Computed values

Crystal; Symmetry; Theory; Remark; Formation energy [eV per atom]
tetragonal Hf3FeRh2; P4/mmm; AM05; doubtful: it includes the strain energy of another functional's geometry; -0.67